First-principles data

Co3Ni4 in I4/mmm, at 6 GPa / DFT-PBEsol / a-axis lattice constant 2.418 Å / c-axis lattice parameter 24.19 Å / calculated density 9.664 g/cm^3 / mean nearest-neighbour (NN) spacing 2.418 Å / shortest Ni nearest-neighbour distance 2.418 Å / maximum first-shell bond length around nickel 2.451 Å
AgCuCo6 in No. 25, at 5 GPa / PBEsol+DMFT / calculated bandgap energy 0.0 eV